Simulation summary

- tantalum disilicide (TaSi2) in P6_222, vacancy-mediated migration of Sn, on the Si sublattice, in a pair with one Si vacancy: RPBE on r²SCAN geometries (remark: the same calculation in r2SCAN missed its lab check) activation energy of diffusion at a fixed vacancy concentration 0.54 eV
- amorphous In-Ga-Zn oxide (In:Ga:Zn = 1:4:1), Ga atom (with a share of the trapped electrons; neighbours O at 1.83, 1.88 and 1.94 Å; nearest metal Zn at 2.40 Å; 1.74 Å from the defect) at an O vacancy (charge 0; the missing O was bonded to 1 Ga and 2 Zn; nearest metals Zn at 1.5 Å, Ga at 1.7 Å, Zn at 1.9 Å, Ga at 3.2 Å and In at 3.6 Å): r2SCAN meta-GGA (remark: such values missed their lab check; a learned potential made the glass; includes a lasting rearrangement of the glass) quadrupole coupling C_Q of ⁷¹Ga -19.8 MHz, field-gradient asymmetry η 0.86
- hafnium orthosilicate (HfSiO4) in I4_1/amd, Sb atom occupying a Hf lattice site, charge -2, spin 1/2, about D2d symmetry, nucleus: Si with 4 O at 1.61 to 1.65 Å, 3.03 Å from the atom with the most spin, mean of 2 alike: DD-PBE0 on HSE06 geometries (remark: this charge is never the stable one) net spin on the atom (in its Voronoi cell) 0.011 electrons
- reaction of the SiO2 model cluster Si(OSiH3)3-OSiH3 with two molecules of HF in water that breaks the Si–O bond, 3 more waters included explicitly, 1 mol dm⁻³ etchant with its components already associated, proceeds associatively: ωB97M-V/SMD//B3LYP-D4 (remark: this method missed its lab check) electronic energy of the third transition state relative to the separated reactants (Si-O breaks) -24.7 kJ/mol, electronic energy of the product complex relative to the separated reactants -41.7 kJ/mol